Computed values

| compound | symmetry | theory | result | experiment |
|---|---|---|---|---|
| K2LiBi | Cmcm | MACE-MPA-0 (machine-learned potential) | Voigt–Reuss–Hill shear modulus 6.61 GPa; Hill Young's modulus E<sub>H</sub> 16.82 GPa; maximum phonon frequency at Γ (simulation cell) 403.6 1/cm; VRH Poisson's ratio 0.273; longitudinal wave velocity of the polycrystalline aggregate 2.561 km s⁻¹; S-wave velocity of the polycrystalline material 1.432 km s⁻¹ | - |
| BaAl2As2 | R-3m | PET-OMat-S (machine-learned potential) | Voigt–Reuss–Hill shear modulus 35.18 GPa; Hill Young's modulus E<sub>H</sub> 86.10 GPa; elastic tensor component C<sub>11</sub> 102.2 GPa; elastic tensor component C<sub>12</sub> 23.09 GPa; elastic tensor component C<sub>13</sub> 29.99 GPa; elastic tensor component C<sub>33</sub> 96.65 GPa | - |
| RuCu2Al4 | I4/mmm | MACE-MPA-0 (machine-learned potential) | Voigt–Reuss–Hill shear modulus 64.64 GPa; Hill Young's modulus E<sub>H</sub> 168.1 GPa; elastic tensor component C<sub>11</sub> 218.8 GPa; elastic tensor component C<sub>12</sub> 88.41 GPa; elastic tensor component C<sub>13</sub> 118.2 GPa; elastic tensor component C<sub>33</sub> 175.3 GPa | - |
| TiCoSb | P4/nmm | DFT-HSE06 | Voigt–Reuss–Hill shear modulus 71.27 GPa; Hill Young's modulus E<sub>H</sub> 185.6 GPa; elastic tensor component C<sub>11</sub> 240.0 GPa; elastic tensor component C<sub>12</sub> 114.6 GPa; elastic tensor component C<sub>13</sub> 99.50 GPa; elastic tensor component C<sub>33</sub> 302.0 GPa | TiCoSb (half-Heusler, F-43m): Young's modulus = 196 GPa (polycrystal, spark plasma sintered, PEM) |
| CdHg<sub>3</sub>ZnSe<sub>5</sub> | R3m | Stillinger-Weber (force field) | Voigt–Reuss–Hill shear modulus 22.11 GPa; Hill Young's modulus E<sub>H</sub> 58.48 GPa; elastic tensor component C<sub>11</sub> 91.16 GPa; elastic tensor component C<sub>12</sub> 41.12 GPa; elastic tensor component C<sub>13</sub> 35.92 GPa; elastic tensor component C<sub>33</sub> 86.37 GPa | - |
| In2AlAs2Bi | Cm | PET-OMat-S (machine-learned potential) | Voigt–Reuss–Hill shear modulus 21.56 GPa; Hill Young's modulus E<sub>H</sub> 55.78 GPa; VRH Poisson's ratio 0.294; longitudinal wave velocity of the polycrystalline aggregate 3.632 km s⁻¹; S-wave velocity of the polycrystalline material 1.963 km s⁻¹; Debye temperature from elastic constants 208.9 K | - |
| InSbSe<sub>2</sub> | R-3m | PET-OMat-S (machine-learned potential) | Voigt–Reuss–Hill shear modulus 17.07 GPa; Hill Young's modulus E<sub>H</sub> 45.31 GPa; elastic tensor component C<sub>11</sub> 65.76 GPa; elastic tensor component C<sub>12</sub> 26.89 GPa; elastic tensor component C<sub>13</sub> 37.32 GPa; elastic tensor component C<sub>33</sub> 58.89 GPa | - |
| Ba<sub>2</sub>Pb<sub>2</sub>P<sub>2</sub>O | I4/mmm | GAM | Voigt–Reuss–Hill shear modulus 23.29 GPa; Hill Young's modulus E<sub>H</sub> 58.77 GPa; elastic tensor component C<sub>11</sub> 84.70 GPa; elastic tensor component C<sub>12</sub> 21.39 GPa; elastic tensor component C<sub>13</sub> 21.42 GPa; elastic tensor component C<sub>33</sub> 73.31 GPa | - |
| Zr<sub>3</sub>Au<sub>2</sub>In | P4/mmm | PET-OMat-S (machine-learned potential) | Voigt–Reuss–Hill shear modulus 39.43 GPa; Hill Young's modulus E<sub>H</sub> 105.9 GPa; elastic tensor component C<sub>11</sub> 135.4 GPa; elastic tensor component C<sub>12</sub> 97.41 GPa; elastic tensor component C<sub>13</sub> 93.78 GPa; elastic tensor component C<sub>33</sub> 171.8 GPa | - |
| ZrNi<sub>6</sub>P<sub>4</sub> | P-6m2 | SevenNet-l3i5 (machine-learned potential) | Voigt–Reuss–Hill shear modulus 50.80 GPa; Hill Young's modulus E<sub>H</sub> 140.8 GPa; elastic tensor component C<sub>11</sub> 290.7 GPa; elastic tensor component C<sub>12</sub> 181.3 GPa; elastic tensor component C<sub>13</sub> 163.4 GPa; elastic tensor component C<sub>33</sub> 259.7 GPa | - |
| Y<sub>4</sub>As<sub>3</sub>Sb | Cmmm | PET-OMAD-S (machine-learned potential) | Voigt–Reuss–Hill shear modulus 43.28 GPa; Hill Young's modulus E<sub>H</sub> 108.3 GPa; VRH Poisson's ratio 0.251; longitudinal wave velocity of the polycrystalline aggregate 4.716 km s⁻¹; S-wave velocity of the polycrystalline material 2.721 km s⁻¹; Debye temperature from elastic constants 307.9 K | - |
| Mg<sub>3</sub>Hf<sub>2</sub>TiIr<sub>3</sub>Ga<sub>3</sub> | Imm2 | DFT-PBEsol | Voigt–Reuss–Hill shear modulus 56.08 GPa; Hill Young's modulus E<sub>H</sub> 150.3 GPa; maximum phonon frequency at Γ (simulation cell) 357.6 1/cm; energy relative to the composition-weighted average of MgTiIrGa and MgHfIrGa in their F-43m forms -0.368 meV per atom; VRH Poisson's ratio 0.340; longitudinal wave velocity of the polycrystalline aggregate 4.541 km s⁻¹ | - |
| Pb4Sn2SeSTe4 | Cm | DFT-PBEsol | Voigt–Reuss–Hill shear modulus 28.42 GPa; Hill Young's modulus E<sub>H</sub> 71.28 GPa; maximum phonon frequency at Γ (simulation cell) 163.6 1/cm; energy relative to the composition-weighted average of Pb<sub>2</sub>SnSeTe<sub>2</sub> and Pb<sub>2</sub>SnSTe<sub>2</sub> in their P3m1 forms 0.895 meV per atom; VRH Poisson's ratio 0.254; longitudinal wave velocity of the polycrystalline aggregate 3.348 km s⁻¹ | - |
| KGeO<sub>6</sub>I | P312 | optB88-vdW | Voigt–Reuss–Hill shear modulus 30.40 GPa; Hill Young's modulus E<sub>H</sub> 77.51 GPa; elastic tensor component C<sub>11</sub> 168.7 GPa; elastic tensor component C<sub>12</sub> 77.16 GPa; elastic tensor component C<sub>13</sub> 24.53 GPa | - |
| A15 Ta<sub>3</sub>Pt | - | DFT-PBEsol | Voigt–Reuss–Hill shear modulus 104.3 GPa; Hill Young's modulus E<sub>H</sub> 273.7 GPa; elastic tensor component C<sub>11</sub> 464.3 GPa; elastic tensor component C<sub>12</sub> 131.9 GPa; elastic tensor component C<sub>44</sub> 75.64 GPa; VRH Poisson's ratio 0.312 | - |
| Hf2SiGe3N8 | C2/m | DFT-PBEsol | Voigt–Reuss–Hill shear modulus 128.1 GPa; Hill Young's modulus E<sub>H</sub> 320.9 GPa; maximum phonon frequency at Γ (simulation cell) 835.9 1/cm; energy relative to the composition-weighted average of Si<sub>3</sub>Ge<sub>3</sub>N<sub>8</sub> and Hf<sub>3</sub>Ge<sub>3</sub>N<sub>8</sub> in their R-3m forms 108.3 meV per atom; VRH Poisson's ratio 0.253; longitudinal wave velocity of the polycrystalline aggregate 7.041 km s⁻¹ | - |